| formula | symmetry | case | functional | result |
|---|---|---|---|---|
| Li3NpV2S6 | C2/m | - | r²SCAN shifted to the HSE06 gap | real part of the refractive index for E ∥ b at 589 nm 1.96; refractive index (589 nm, nearly ⊥ ab plane) 2.55; principal refractive index at 589 nm (4° from a) 3.09 |
| monoclinic Er5(BO3)2F9 | C2/c | - | r2SCAN meta-GGA | hole effective mass along c 2.4 m_0; hole effective mass along the b axis 24 m_0 |
| orthorhombic Ti5Ge4 | Pnma | - | r2SCAN meta-GGA | average QTAIM atomic volume of Ti 11.1 Å³; average QTAIM atomic volume of Ge 22.0 Å³ |
| triclinic Tl2FeSbO6 | P1 | - | r²SCAN+U | volume 12.9 A^3/atom |
| Au3BiSb | P-1 | 121Sb Mössbauer spectrum | r2SCAN meta-GGA | site-averaged isomer shift δ_IS (rel. to InSb) -3.32 mm/s |
| Sr2ErReO6 | Fm-3m | - | r2SCAN meta-GGA | bare Drude plasma energy 2.03 eV; lowest-energy plasmon 1.05 eV; width Δ(ħω) of the transparency band above the plasmon 2.65 eV; solar absorptance at zero transmittance 81 %; visible transmittance T_vis at a film thickness of 10 nm 97 %; interband ε_2 averaged over 800–2500 nm 0.18 |
| monoclinic CsCrBr3 | C2/c | - | r²SCAN+U+rVV10 shifted to the HSE06 gap | refractive index extrapolated to infinite wavelength 1.83; clamped-ion dielectric permittivity ε(∞) 3.34; real refractive index (589 nm) 1.87; long-wavelength refractive-index anisotropy 0.039; refractive-index anisotropy at 589 nm 0.043; reciprocal dispersive power 22 |
| triclinic KTlFe2Br8 | P-1 | - | r²SCAN+U+rVV10 | shortest Fe–Br distance 2.35 Å; shortest K–Br distance 3.22 Å; shortest Tl–Br distance 3.25 Å |
| monoclinic K3Y2SbTe6 | C2/m | - | r²SCAN+rVV10 | volume 35.1 A^3/atom |
| tetragonal Zr2NbRu5B2 | P4/mbm | - | r2SCAN meta-GGA | volume 13.8 A^3/atom |
| cubic Gd3In5O12 | Ia-3d | - | r2SCAN meta-GGA | N_V (300 K) 2.5e+20 cm^-3; ΔE to next VB (same spin) 0.00 eV; energy distance to the opposite-spin VBM 0.11 eV |
| Hf5Ga3B | P63/mcm | - | r2SCAN meta-GGA | bare Drude plasma energy 2.93 eV; minimum unscreened plasma energy over polarizations 1.68 eV; lowest-energy plasmon 17.32 eV; solar absorptance at zero transmittance 45 %; visible transmittance T_vis at a film thickness of 10 nm 25 %; bandwidth of hyperbolic dispersion 0.00 eV |
| K2HgSn | Cmcm | - | r²SCAN shifted to the HSE06 gap | refractive index at 589 nm for light polarized along a 2.15; real part of the refractive index for E ∥ b at 589 nm 5.34; real part of the refractive index for E ∥ c at 589 nm 4.72 |
| K2CaCu6O2(AsO4)4 | C2 | - | r2SCAN meta-GGA | electron effective mass m_e* along the c direction 2.2 m_0 |
| orthorhombic Ca2Pt2Au | Immm | - | r2SCAN meta-GGA | reflectivity (450 nm) 38 %; reflectivity (550 nm) 45 %; reflectivity (633 nm) 49 %; reflectivity (650 nm) 49 % |
| monoclinic BaRhPtBi2 | P21/m | - | r²SCAN+rVV10 | average Bader charge of Ba 1.30 e; average Bader charge of Rh -0.62 e; average Bader charge of Pt -1.07 e; average Bader charge of Bi 0.20 e |
| monoclinic Er2OS2 | P21/c | - | r²SCAN shifted to the HSE06 gap | refractive index extrapolated to infinite wavelength 2.37; clamped-ion dielectric permittivity ε(∞) 5.59; real refractive index (589 nm) 2.46; long-wavelength refractive-index anisotropy 0.068; refractive-index anisotropy at 589 nm 0.080; reciprocal dispersive power 19 |
| tetragonal Y2PoO2 | I4/mmm | - | r²SCAN shifted to the HSE06 gap + spin-orbit coupling | refractive index extrapolated to infinite wavelength 2.73; clamped-ion dielectric permittivity ε(∞) 7.45; real refractive index (589 nm) 3.03; long-wavelength refractive-index anisotropy 0.378; refractive-index anisotropy at 589 nm 0.568; direct absorption onset at α = 1 μm⁻¹ 1.72 eV |
| rhombohedral Ti4NbS8 | R-3m | - | r2SCAN meta-GGA | density of states at the Fermi level 0.49 per eV per atom |
| cubic Sr2MnAlO6 | Fm-3m | - | r²SCAN+U | bulk modulus 180 GPa |
| trigonal CeYO2S | P3m1 | - | r2SCAN meta-GGA | net magnetic moment μ 0.20 μB/atom |
| monoclinic Ba5Pd2Zn5 | C2/m | - | r2SCAN meta-GGA | Im ε_inter at ħω = 3 eV 6.0; Im ε_inter at ħω = 5 eV 3.2 |
| cubic Mn2CrGe | Fm-3m | - | r²SCAN + spin-orbit coupling | Mn orbital magnetic moment (spin quantization axis along a) 0.007 μ_B; Cr orbital magnetic moment (spin quantization axis along a) -0.015 μ_B |
| cubic Rb2AgInF6 | Fm-3m | - | HSE06 hybrid DFT | theoretical minimum direct band gap 3.73 eV; theoretical band gap with SOC 3.68 eV |